Simulation summary

Crystal, Space group, System, Functional, Remark, Result
alpha-quartz SiO2, P3_221, "interstitial Ag (Ag_i), charge +2, spin 1/2, about C2 symmetry, nucleus: Si with 4 O at 1.58 to 1.69 Å, 2.89 Å from the atom with the most spin, mean of 2 alike", HSE, the isotropic part lacks core polarization, eigenvalue of A(²⁹Si) closest to zero 5.21 MHz; ²⁹Si A-tensor principal component of second-largest magnitude 5.63 MHz; largest-magnitude principal value of the ²⁹Si hyperfine tensor 6.63 MHz
Si, Fd-3m, "ordered alloy with Ge substituting for 1 of 16 Si atoms, neutral Si15Ge cell of symmetry F-43m, in shear on (111) along [11-2], other stresses relaxed", r²SCAN, -, length of the most stretched Si–Ge bond at 0% shear strain 2.386 Å; length of the most stretched Si–Ge bond at 1.4% shear strain 2.390 Å; length of the most stretched Si–Ge bond at 3.5% shear strain 2.395 Å; length of the most stretched Si–Ge bond at 7% shear strain 2.404 Å; length of the most stretched Si–Ge bond at 10.5% shear strain 2.411 Å; length of the most stretched Si–Ge bond at 14% shear strain 2.418 Å
bare monoclinic HfO2(-111), -, "Xe atom (bonded to Hf of the surface) of reacted XeF2 (split into Xe (on Hf) and 2 × F (on Hf)), coverage 0.76 per nm²", HSE06 ΔSCF on r2SCAN+rVV10 geometries, "its lab check passed, but had no case like this; other products may be lower", "Xe 3d5/2 core ionization energy (relative to the vacuum level of the surface with no adsorbate, calibrated using one experimental peak) 675.79 eV"
reaction dmap* → CH3N(CH3)CH2C(CH3)O* + H* on Ni/Si-terminated NiSi(111) precovered with 10.4 O per nm², -, "1.16 nm² cell, dmap: 1-dimethylamino-2-propoxide", r2SCAN+rVV10//rev-vdW-DF2, the same calculation in rev-vdW-DF2 missed its lab check on clean surfaces' barriers; the surface itself rearranges; the layer rearranges into a lower form than its reference; the layer has a lower arrangement that the search missed; the search may have missed a lower arrangement of the layer; may include a further rebuilding of the surface, reverse barrier referenced to the products adsorbed separately 1.94 eV
gas-phase ion-pair formation e⁻ + TiCp(NMe2) → TiCp⁺ + NMe2⁻ + e⁻, -, -, PBE0-D3(BJ)//ωB97X-D3(BJ), not checked against measurements, thermochemical threshold at 0 K 8.67 eV
β-Si3N4(10-10) surface without terminating groups, -, "etch step *NH + HF(g) → F (on 1 Si) + *NH-H (HF splitting its H-F bond; once the site has reacted with 1 HF), 1.32 nm² cell", r2SCAN+rVV10, "the surface is metastable, as it has a lower form", "slab valence band maximum (VBM) including surface states, relative to vacuum, before reaction -5.10 eV; E_LUMO (slab, before reaction, vs. vacuum) -3.29 eV; difference in outward supercell dipole between the transition state and the starting surface (TS minus surface) 0.08 e Å"
substitutional Cl (on Ti) at the (113) twin interface in Strukturbericht C54 TiSi2, -, "1.4 solute atoms per nm², with a the shortest axis and c the longest", RPBE, not checked against measurements, lowest segregation energy relative to the same kind of site in bulk TiSi2 (negative if bound) -2.82 eV
Sr-site-substituted SrTiO3 in the perovskite structure (4 Ba per 8 f.u.), -, "one quasi-random cell, (111) film at +2% biaxial strain, space group Cc, pseudocubic axes a ≤ b ≤ c", LDA, "the same calculation in r2SCAN+rVV10 missed its lab check; for one orientation of the dopants; the cell is polar, so this may be a frozen ferroelectric's response; r2SCAN+rVV10 missed a lab check of how strain shifts anatase's soft mode; omits the quantum motion that keeps real SrTiO3 non-polar", soft-mode frequency ω_s in the a direction 84 1/cm; frequency of the soft mode polarized along b 84 1/cm; frequency of the c-polarised soft phonon 145 1/cm; ratio of the soft-mode dielectric strength to the ionic permittivity along a 0.15; fractional soft-mode contribution to ε_ion along b 0.15; soft-mode fraction of the ionic dielectric constant along c 0.16